Computed values

We ran r2SCAN on AlMn2Pt5 (space group Pbam, #55) and found that its mean Bader charge on manganese atoms is 1.08 e, its mean Bader charge on platinum atoms is -0.86 e and its mean Bader charge on aluminum atoms is 2.17 e.

When F2I2SrYb (space group P4mm, #99) is calculated with r2SCAN+rVV10, the conduction-band density-of-states effective mass is 0.38 mₑ, the conduction band effective density of states Nc at 300 K is 5.9e+18 cm^-3, the spacing of the two lowest CBs is 0.27 eV and the VB1–VB2 splitting is 0.00 eV.

When Ca3Ni2Sr (space group C2/m, #12) is calculated with r2SCAN+rVV10, the mean Bader charge on strontium atoms is 1.02 e, the mean Bader charge on calcium atoms is 0.83 e and the mean Bader charge on nickel atoms is -1.76 e.

When Cs2Sc2US6 (space group C2/m) is calculated with r2SCAN+rVV10, the electron effective mass along the b axis is 2.3 mₑ and the electron effective mass along a is 2.7 mₑ.

We ran r2SCAN+rVV10 on C18H18Cl2F4N2Pd (space group P-1, #2) and found that its conduction-band density-of-states effective mass is 11 mₑ, its conduction band effective density of states Nc at 300 K is 8.9e+20 cm^-3, its spacing of the two lowest CBs is 0.56 eV, its hole effective mass mh* is 47 mₑ, its valence band DOS mass is 21 mₑ and its NV (300 K) is 2.4e+21 cm^-3.

When K4HgSb2 (space group R-3m) is calculated with r2SCAN+rVV10, the VB1–VB2 splitting is 0.00 eV.

When As4Ni2Sr3Zn2 (space group P-3m1, #164) is calculated with r2SCAN, the electric field gradient Vzz at Ni is 0.31 ×10²¹ V/m², the nickel electric field gradient (EFG) asymmetry parameter is 0.00, the magnitude of e²qQ/h at the Ni site is 1.22 MHz, the highest NQR transition frequency for Ni is 0.611 MHz, the electric field gradient Vzz at Zn is 1.79 ×10²¹ V/m² and the zinc electric field gradient (EFG) asymmetry parameter is 0.00.

We ran r2SCAN on Al6Pd5Pt (space group Immm, #71) and found that its ε2^inter(0.5 eV) is 27, its ε2^inter(0.75 eV) is 7.3, its ε2^inter(1 eV) is 3.6, its ε2^inter(1.25 eV) is 2.0, its ε2^inter(1.5 eV) is 1.2 and its ε2^inter(2 eV) is 1.1.

We ran r2SCAN+rVV10 on CsSbCl4F2 (space group P42/m) and found that its conduction-band density-of-states effective mass is 0.74 mₑ, its conduction band effective density of states Nc at 300 K is 1.6e+19 cm^-3, its spacing of the two lowest CBs is 0.81 eV, its hole effective mass mh* is 4.9 mₑ, its valence band DOS mass is 10 mₑ and its NV (300 K) is 8.4e+20 cm^-3.

When Ru-99 Mossbauer data on BGaRu2 (space group Cmcm, #63) is calculated with r2SCAN, the Ru IS vs. Ru metal is -0.39 mm/s, the quadrupolar coupling constant at the Ru nucleus is -0.54 mm/s, the electric field gradient Vzz at Ru is -6.95 ×10²¹ V/m² and the ruthenium electric field gradient (EFG) asymmetry parameter is 0.18.

We ran r2SCAN+rVV10 on BiSeTe (space group C2/m, #12) and found that its shortest Bi–Se bond length is 2.70 Å and its closest Te–Te contact distance is 2.83 Å.

We ran r2SCAN on Nb7Ni6 (space group R-3m) and found that its site-projected magnetic moment of Ni is 0.16 μB.

We ran r2SCAN on Hf4In5Zn2 (space group P2/m, #10) and found that its mean Bader charge on hafnium atoms is 1.07 e, its mean Bader charge on zinc atoms is -0.76 e and its mean Bader charge on indium atoms is -0.55 e.

When PdCrTaO6 (space group P42nm) is calculated with r2SCAN+U, the band-gap shift per unit pressure is 4.1 meV/GPa, the calculated volume deformation potential of the band gap aV is -0.95 eV, the calculated direct-gap volume deformation potential aV is -0.93 eV, the d(log moment)/d(log volume) is 0.27 and the bulk modulus B is 233 GPa.

When BaLaPd2 (space group P2_1/m, #11) is calculated with r2SCAN, the product of resistivity and electron mean free path along the least favourable axis is 24.3 ×10⁻¹⁶ Ω m².

When PtRhV2 (space group P4/mmm, #123) is calculated with r2SCAN, the C11 is 301 GPa, the C12 is 197 GPa, the C13 is 154 GPa, the C33 is 408 GPa, the C44 is 142 GPa and the C66 is 193 GPa.